Within DFT (PBEsol), a neutral O vacancy (next to 2 Fe and 1 Sc) in ScBiFe₂O₆ [Amm2, No. 38] (30-atom cell, from the pure elements) (remark: not the ground state) is found to have a formation energy of 3.73 eV.
the (100) MnCo₅Ga₂ surface [I4/mmm, No. 139] (4.0 Å film) was studied in r2SCAN meta-GGA, where its density of states within about 0.2 eV of the Fermi level equals 0.694 states/eV per atom, its spin polarisation near the Fermi level equals -37.42 % and its largest spin moment on one atom equals 3.991 μB.
the (100) SrRhGa surface [P4/nmm, No. 129] (4.4 Å film) was studied in HSE06 hybrid DFT, where its work function equals 3.03 eV.
Pb4SnS5 [I4/m] was studied in DFT (PBEsol) (remark: doubtful: the gap is so narrow that the bands may be crossed or inverted), where its computed smallest direct gap equals 0.054 eV.
Hg₂Zn₈S₂Te₇Se [C2, No. 5] was studied in r2SCAN meta-GGA, where its hole mass (harmonic mean over directions) equals 0.226 m_e, its median energy of the optical transitions equals 4.698 eV and its energy of mixing from HgZn4SSe4 and HgZn4STe4 in the I-4m2 structure equals 8.381 meV/atom.
Within r2SCAN meta-GGA, Ru substituting for W in Ba₂WO₅ [Pnma, No. 62] (1 in 4) is found to have a lattice constant a of 7.394 Å, a lattice constant b of 5.742 Å, a lattice constant c of 11.51 Å, a mean distance from the doped site to its 6 nearest neighbours of 1.940 Å and a change in volume per atom of -0.528 %.
Within DFT (PBEsol), Ba₂Sr₂Se₃Te [I4/mmm, No. 139] is found to have a transverse speed of sound in a polycrystal of 2.191 km/s and an elastic Debye temperature of 222.4 K.
Within HSE06 hybrid DFT, Hg substituting for Al in L12 TiAl3 [Pm-3m] (1 in 24) is found to have a density of states within about 0.4 eV of the Fermi level of 0.424 states/eV per atom.
Pt substituting for Pd in SrPdAuGa2 [Cmme] (1 in 6) was studied in HSE12s, where its density of states within about 0.4 eV of the Fermi level equals 0.417 states/eV per atom.
A freestanding sheet of NiTeS [P3m1, No. 156] (1 layer) was studied in HSE06+D3(BJ) (remark: doubtful), where its work function equals 4.32 eV.
the (101) PtIn₄ surface [P4/nbm, No. 125] (6.4 Å film) was studied in DFT (PBEsol) (remark: doubtful), where its density of states within about 0.2 eV of the Fermi level equals 0.509 states/eV per atom.
the (010) PdNiAu₂Sn₆ surface [P2₁/c, No. 14] (9.6 Å film) was studied in HSE06 hybrid DFT, where its work function equals 4.21 eV.
Sc substituting for Ti in Ca4TiN4 [P-1] (1 in 4) was studied in r2SCAN meta-GGA, where its net spin moment of the cell equals 0.999 μB and its largest spin moment on one atom equals 0.200 μB.
the (010) wurtzite-derived orthorhombic zinc tin nitride surface [Pna2₁, No. 33] (10.1 Å film) was studied in LAK, where its computed band gap equals 0.83 eV.
Within DFT (PBEsol), Ir substituting for Pt (next to 2 Ag and 10 Pt) in Pt₁₃Ag₃ [P6̄m2, No. 187] (1 in 26) is found to have a density of states within about 0.4 eV of the Fermi level of 1.094 states/eV per atom.
The (11-20) surface of InScO3 [R3m] (5.1 Å film) was studied in r2SCAN meta-GGA, where its ionization energy equals 6.17 eV.
Cd substituting for Au in AuAgF₆ [R3̄, No. 148] (1 in 4) was studied in DFT (PBEsol), where its lattice constant a equals 5.588 Å, its lattice constant c equals 14.45 Å, its mean distance from the doped site to its 6 nearest neighbours equals 2.180 Å and its change in volume per atom equals -2.925 %.
The (100) surface of V5Ru2Fe [I4/mmm] (6.2 Å film) was studied in HISS, where its density of states within about 0.2 eV of the Fermi level equals 0.525 states/eV per atom.
the (101̄0) Cd₂HgO₃ surface [R3̄m, No. 166] (5.9 Å film) was studied in DFT-LDA, where its electron affinity equals 5.36 eV.
Within DFT (PBEsol), Al2PAs [Pca21] is found to have a bulk modulus of 78 GPa.
Ni substituting for Ga in TlSe-type InGaTe₂ [I4/mcm, No. 140] (1 in 8) was studied in r2SCAN meta-GGA, where its lattice constant a equals 8.371 Å, its lattice constant c equals 6.869 Å and its change in volume per atom equals -2.807 %.
Within r2SCAN meta-GGA, W4MoGe5Si5 [Cm] is found to have a lattice constant a of 12.22 Å, a lattice constant b of 4.622 Å and a lattice constant c of 8.002 Å.
P substituting for Se in Sc4As3Se [Pm-3m] (1 in 4) was studied in SG4, where its substitution energy equals 0.36 eV.
Within vdW-DF3-opt2, a neutral As-on-Sn antisite in cadmium tin arsenide [P4̄m2, No. 115] (32-atom cell, from the pure elements) (remark: doubtful: it includes the strain energy of another functional's geometry) is found to have a formation energy of 1.02 eV.
Within r2SCAN meta-GGA, the (001) surface of AuBiTe [P213] (3.4 Å film) is found to have an ionization energy of 4.97 eV.
Within r2SCAN meta-GGA, Bi substituting for Te (4-fold site) in Nb3Sb2Te5 [I-43m] (1 in 20) is found to have a substitution energy of 1.45 eV.
NiTeO [P4/nmm, No. 129] was studied in r2SCAN meta-GGA, where its lattice constant a equals 3.746 Å and its lattice constant c equals 7.650 Å.
As substituting for Sb in TiPd₂Sb [P4/mmm, No. 123] (1 in 8) was studied in DFT (PBEsol), where its substitution energy equals -0.03 eV.
Al substituting for In in Mg₂Rh₃In [P4/mmm, No. 123] (1 in 4) was studied in v2-sregTM, where its density of states within about 0.4 eV of the Fermi level equals 0.439 states/eV per atom.
the (010) BaIn₂Ga surface [Amm2, No. 38] (12.6 Å film) was studied in DFT (PBEsol), where its density of states within about 0.2 eV of the Fermi level equals 0.452 states/eV per atom.
Within rMS-RPBEl, K3NbO2Se2 [Fmm2] (remark: doubtful) is found to have a mean electron effective mass of 1.75 m_e.
Within DFT (PBEsol), TiNiSi [P6̄2m, No. 189] is found to have a computed band gap of 0.00 eV.